Simulation summary

SnMgNa₂ (P6₃/mmc), neutral magnesium vacancy defect, under +1.5% of biaxial strain in the (0001) plane, 32-atom cell, from the pure elements
functional: DFT-PBEsol
remark: doubtful
formation energy: 1.1 eV

Al₂InP₂As (P3m1), neutral arsenic vacancy defect, 24-atom cell, from the pure elements
functional: DFT-PBE
remark: doubtful: it includes the strain energy of another functional's geometry
formation energy: 1.5 eV

WNbSe₄ (P-6m2), neutral copper interstitial defect, under -2.4% of biaxial strain in the (0001) plane, 24-atom cell, from the pure elements
functional: PET-OMat-S (machine-learned potential)
remark: doubtful: it includes the strain energy of another functional's geometry
formation energy: 1.0 eV

alpha-FeSi₂, neutral boron interstitial defect, 24-atom cell, from the pure elements
functional: PET-OMat-S (machine-learned potential)
formation energy: 2.7 eV

Mo₄S₅Te₃ (P3m1), neutral molybdenum vacancy defect (site 1 of 4), 36-atom cell, from the pure elements
functional: r²SCAN+D3(BJ)
formation energy: 4.1 eV

GeSi₄C (P3m1), neutral silicon vacancy defect (next to 1 Ge and 3 Si), 24-atom cell, from the pure elements
functional: DFT-PBEsol
formation energy: 1.5 eV

In2GaAlO6 (Cm), neutral O vacancy (site 1 of 6), 30-atom cell, from the pure elements
functional: DFT-PBEsol
formation energy: 4.3 eV

AgHF₂ (R-3m), neutral fluorine self-interstitial, 52-atom cell, from the pure elements
functional: SevenNet-l3i5+D3(BJ) (machine-learned potential)
formation energy: -1.6 eV

FeTaSb (I-4m2), neutral tantalum-on-iron antisite defect, under -0.5% of biaxial strain in the (001) plane (on the ordered crystal's own axes), 24-atom cell, from the pure elements
functional: MACE-MPA-0 (machine-learned potential)
formation energy: 3.5 eV

SnSi₃O₈ (Immm), neutral silicon vacancy defect (site 1 of 2), 36-atom cell, from the pure elements
functional: DFT-r2SCAN
formation energy: 14.5 eV

Re₂Na₂AsP (P4mm), neutral rhenium-on-sodium antisite defect (next to 4 As, 4 Na, 1 P and 4 Re), under +3% of biaxial strain in the (001) plane, 24-atom cell, from the pure elements
functional: PET-MAD-S 1.6 (machine-learned potential)
formation energy: 3.2 eV

AlGa₅As₆ (R3), neutral aluminum vacancy defect, 48-atom cell, from the pure elements
functional: DFT-PBE
formation energy: 3.4 eV

BiAgAsI (R3m), neutral bismuth-on-iodine antisite defect, 28-atom cell, from the pure elements
functional: PW91
remark: doubtful: it includes the strain energy of another functional's geometry
formation energy: 1.9 eV

In₄Te₅S (Cm), neutral tellurium vacancy defect (site 2 of 3), 30-atom cell, from the pure elements
functional: DFT-PBE
remark: doubtful: it includes the strain energy of another functional's geometry
formation energy: 1.4 eV

PtWS₃Te (P3m1), neutral platinum self-interstitial, 24-atom cell, from the pure elements
functional: PET-MAD-S 1.6 (machine-learned potential)
remark: doubtful: it includes the strain energy of another functional's geometry
formation energy: 1.0 eV

Ga2AlP2As (P3m1), neutral P-on-Al antisite, 24-atom cell, from the pure elements
functional: DFT-PBEsol
remark: doubtful
formation energy: 2.5 eV